HfSeI (P42/mmc)
functional: DFT (r2SCAN)
shear modulus of elasticity: 33 GPa
E-modulus: 78 GPa

Cu6 Pd12 Sb1 (R-3)
functional: DFT (r2SCAN)
shear modulus of elasticity: 44 GPa
E-modulus: 121 GPa

F4 Gd1 Na1 (P1)
functional: DFT (r2SCAN)
shear modulus of elasticity: 42 GPa
E-modulus: 108 GPa

Ag6 Ge1 O8 Se1 (I4_1/amd)
functional: DFT (r2SCAN)
shear modulus of elasticity: 22 GPa
E-modulus: 61 GPa

Br4 K2 Zn1 (P2_1/m)
functional: r2SCAN+rVV10
shear modulus of elasticity: 5 GPa
E-modulus: 13 GPa

Sc2CoP (Amm2)
functional: DFT (r2SCAN)
shear modulus of elasticity: 69 GPa
E-modulus: 170 GPa

Ba5 O10 Ru2 (P6_3/mmc)
functional: DFT (r2SCAN)
shear modulus of elasticity: 37 GPa
E-modulus: 97 GPa

Co1 Ge2 Zr2 (C2/m)
functional: DFT (r2SCAN)
shear modulus of elasticity: 89 GPa
E-modulus: 222 GPa